Computed values

Task: estimate the r2SCAN+rVV10 result for a free-standing (011) film of 8 cation layers cut from monoclinic (P21/c) HfO2 (with 1 × (O added as a peroxide) on each face per 37 Å² cell) (remark: not checked against measurements).
Answer: mean cation Bader charge in cation layer 1 (counted from the surface, mean of both faces) 2.59 e, mean cation Bader charge in cation layer 2 (counted from the surface, mean of both faces) 2.63 e, mean cation Bader charge in cation layer 3 (counted from the surface, mean of both faces) 2.65 e and mean cation Bader charge in cation layer 4 (counted from the surface, mean of both faces) 2.65 e

Task: estimate the r2SCAN+rVV10 result for a β-Ga$_{2}$O$_{3}$ film (C2/m phase, (010) orientation, free-standing, 10 cation layers) (indexed on a 12.2 × 3.0 × 5.8 Å cell, with 4 H2O taken up on each face per 69 Å² cell) (remark: not checked against measurements).
Answer: mean cation Bader charge in cation layer 1 (counted from the surface, mean of both faces) 1.93 e, mean cation Bader charge in cation layer 2 (counted from the surface, mean of both faces) 1.96 e, mean cation Bader charge in cation layer 3 (counted from the surface, mean of both faces) 1.96 e, mean cation Bader charge in cation layer 4 (counted from the surface, mean of both faces) 1.95 e and mean cation Bader charge in cation layer 5 (counted from the surface, mean of both faces) 1.95 e

Task: estimate the r2SCAN+rVV10 result for a freestanding (010)-oriented ZrO$_{2}$ thin film 2 cation layers thick, cut from the ferroelectric orthorhombic Pca2_1 phase (polar axis c, bare) (remark: not checked against measurements; the film left that phase as it relaxed, and what it became depends on the search).
Answer: mean cation Bader charge in cation layer 1 (counted from the surface, mean of both faces) 2.60 e

Task: estimate the r2SCAN+rVV10 result for an unsupported (111) nanosheet comprising 8 cationic layers of m-Hf$_{0.5}$Zr$_{0.5}$O$_{2}$ (P21/c) (Hf and Zr in alternate planes, with 4 × (O replaced by 2 F) on each face per 49 Å² cell) (remark: not checked against measurements).
Answer: mean cation Bader charge in cation layer 1 (counted from the face with the higher vacuum level) 2.74 e, mean cation Bader charge in cation layer 2 (counted from the face with the higher vacuum level) 2.67 e, mean cation Bader charge in cation layer 3 (counted from the face with the higher vacuum level) 2.66 e, mean cation Bader charge in cation layer 4 (counted from the face with the higher vacuum level) 2.66 e, mean cation Bader charge in cation layer 5 (counted from the face with the higher vacuum level) 2.66 e and mean cation Bader charge in cation layer 6 (counted from the face with the higher vacuum level) 2.66 e

Q: What does r2SCAN+rVV10 give for a free-standing (01-11) film of 6 cation layers cut from hexagonal (P-3m1) La2O3 (indexed on a 3.9 × 3.9 × 6.1 Å cell, 2×1 cell, with 1 H2O taken up on each face per 55 Å² cell) (remark: not checked against measurements)?
A: The mean cation Bader charge in cation layer 1 (counted from the surface, mean of both faces) is 2.09 e, the mean cation Bader charge in cation layer 2 (counted from the surface, mean of both faces) is 2.08 e and the mean cation Bader charge in cation layer 3 (counted from the surface, mean of both faces) is 2.08 e.

Q: What does r2SCAN+rVV10 give for an unsupported (101) slab of rutile TiO$_{2}$ (space group P42/mnm) containing 6 cation layers (2×1 cell, with 1 × (O replaced by 2 F) on each face per 50 Å² cell) (remark: not checked against measurements)?
A: The mean cation Bader charge in cation layer 1 (counted from the surface, mean of both faces) is 2.32 e, the mean cation Bader charge in cation layer 2 (counted from the surface, mean of both faces) is 2.35 e and the mean cation Bader charge in cation layer 3 (counted from the surface, mean of both faces) is 2.36 e.

Q: What does r2SCAN+rVV10 give for a freestanding (11-20)-oriented film of wurtzite AlN (P63mc, 10 cation layers thick) (at -2% biaxial strain, bare) (remark: not checked against measurements)?
A: The mean cation Bader charge in cation layer 1 (counted from the surface, mean of both faces) is 2.35 e, the mean cation Bader charge in cation layer 2 (counted from the surface, mean of both faces) is 2.42 e, the mean cation Bader charge in cation layer 3 (counted from the surface, mean of both faces) is 2.42 e, the mean cation Bader charge in cation layer 4 (counted from the surface, mean of both faces) is 2.42 e and the mean cation Bader charge in cation layer 5 (counted from the surface, mean of both faces) is 2.42 e.

Q: What does r2SCAN+rVV10 give for a (001) slab in vacuum with 6 cation layers cleaved from bulk θ-Al$_{2}$O$_{3}$ (space group C2/m) (indexed on a 11.8 × 2.9 × 5.6 Å cell, at +2% biaxial strain, bare) (remark: not checked against measurements)?
A: The mean cation Bader charge in cation layer 1 (counted from the surface, mean of both faces) is 2.48 e, the mean cation Bader charge in cation layer 2 (counted from the surface, mean of both faces) is 2.50 e and the mean cation Bader charge in cation layer 3 (counted from the surface, mean of both faces) is 2.51 e.

Q: What does r2SCAN+rVV10 give for a free-standing (110) film of 11 cation layers cut from zinc blende (F-43m) GaN (indexed on a 4.5 × 4.5 × 4.5 Å cell, bare) (remark: not checked against measurements)?
A: The mean cation Bader charge in cation layer 1 (counted from the surface, mean of both faces) is 1.52 e, the mean cation Bader charge in cation layer 2 (counted from the surface, mean of both faces) is 1.60 e, the mean cation Bader charge in cation layer 3 (counted from the surface, mean of both faces) is 1.60 e, the mean cation Bader charge in cation layer 4 (counted from the surface, mean of both faces) is 1.61 e, the mean cation Bader charge in cation layer 5 (counted from the surface, mean of both faces) is 1.61 e and the mean cation Bader charge in cation layer 6 (counted from the surface, mean of both faces) is 1.61 e.

Q: What does r2SCAN+rVV10 give for a free-standing fluorite (Fm-3m) CeO$_{2}$(100) slab with 5 cation layers (bare) (remark: not checked against measurements)?
A: The mean cation Bader charge in cation layer 1 (counted from the surface, mean of both faces) is 2.33 e, the mean cation Bader charge in cation layer 2 (counted from the surface, mean of both faces) is 2.38 e and the mean cation Bader charge in cation layer 3 (counted from the surface, mean of both faces) is 2.38 e.